DFT results

With r2SCAN+rVV10, we obtain for Nb₂SiO₇ in #4 a computed direct band gap of 3.44 eV.
Calculations on AgScF6 in Fm-3m with DFT-HSE06 yield a computed direct band gap of 3.18 eV.
With DFT-HSE06, we obtain for Bi₆IrO₁₂ in #148 a computed direct band gap of 1.57 eV.
With DFT-r2SCAN, we obtain for Mg₁₉SiN₁₀Te₂ in #194 a computed direct band gap of 1.32 eV.
Calculations on spinel Co₃O₄ with r2SCAN+U yield a computed direct band gap of 2.47 eV.
With DFT-r2SCAN, we obtain for Zn₄HfN₄ in #62 a computed direct band gap of 0.88 eV.
With r2SCAN+rVV10, we obtain for SnMoO5 in P-1 a computed direct band gap of 2.78 eV.
With r2SCAN+U, we obtain for Ti₃SiO₆ in #11 a computed direct band gap of 1.29 eV.
Calculations on GeS2 in I41/a with DFT-HSE06 yield a computed direct band gap of 3.99 eV, a ρ_calc of 1.19 g/cm3 and an E_hull (compound itself excluded from the hull) of 7 meV/atom. As measured, GeS2 (phase not stated) has a density of 3.01 g/cm³.
Calculations on NaFeCr4S8 in Cm with DFT-HSE06 yield a computed direct band gap of 1.11 eV.
Calculations on RbNaCoMnSe₃ in #19 with DFT-r2SCAN yield a computed direct band gap of 1.10 eV.
Calculations on HfZrO₄ in #115 with DFT-HSE06 yield a computed direct band gap of 6.06 eV, a computed E_g^SOC of 5.97 eV, a ρ_calc of 8.32 g/cm3 and an E_hull (compound itself excluded from the hull) of 42 meV/atom.
Calculations on Ba2MnAlN3 in C2/c with DFT-r2SCAN yield a computed direct band gap of 0.59 eV.
Calculations on TiV₂O₄ in #164 with DFT-r2SCAN yield a computed direct band gap of 0.99 eV.
Calculations on Tl₈BaCaTe₆ in #87 with DFT-HSE06 yield a computed direct band gap of 1.09 eV.
Calculations on Zn₃Si₇P₆ in #111 with LAK yield a computed direct band gap of 1.54 eV.
With DFT-r2SCAN, we obtain for PmScSiO₅ in #14 (remark: 4f levels left out) a computed direct band gap of 5.08 eV.
Calculations on SrSiF₆·2H₂O in #12 with DFT-HSE06 yield a computed direct band gap of 8.11 eV.
With DFT-HSE06, we obtain for PtF₂ in #14 a computed direct band gap of 1.95 eV.
With DFT-HSE06, we obtain for Zn₂SbAs in #19 a computed direct band gap of 0.90 eV.
Calculations on TcAs₃ in #62 with DFT-HSE06 yield a computed direct band gap of 0.93 eV, a computed E_g^SOC of 0.69 eV, a ρ_calc of 7.41 g/cm3 and an E_hull (compound itself excluded from the hull) of -1 meV/atom.
Calculations on BaYO(BO3) in Amm2 with DFT-HSE06 yield a computed direct band gap of 5.43 eV and a ρ_calc of 4.92 g/cm3.
Calculations on NaLiC₂O₄·8H₂O in #2 with DFT-HSE06 yield a computed direct band gap of 5.48 eV.
With DFT-HSE06, we obtain for HgCd₂O₃ in #166 a computed direct band gap of 1.48 eV.